| Compound | System | Method | Remark | Result |
|---|---|---|---|---|
| OH-terminated 4H-SiC(0001) (one OH per surface Si atom) | O atom (bonded to C and Hf; accepting an H bond from O; one of 4 alike) of intact adsorbed Hf(OMe)4, 1.02 nm⁻² coverage | HSE06 ΔSCF on r2SCAN+rVV10 geometries | its lab check passed, but had no case like this; an idealized termination | O 1s binding energy (referenced to the vacuum level of the adsorbate-free surface, calibrated to one measured line) 535.56 eV |
| gaseous RuF2Cl | name: chlorodifluororuthenium | binary-encounter-Bethe (BEB) theory on Hartree-Fock orbitals with an ωB97M-V threshold | not checked against measurements; Hartree-Fock's electronic state may differ from DFT's | electron-impact total ionization cross section (TICS) at 100 eV 8.77 Å²; electron-impact total ionization cross section (TICS) at 200 eV 7.60 Å²; electron-impact total ionization cross section (TICS) at 500 eV 4.82 Å²; electron-impact total ionization cross section (TICS) at 1000 eV 3.02 Å² |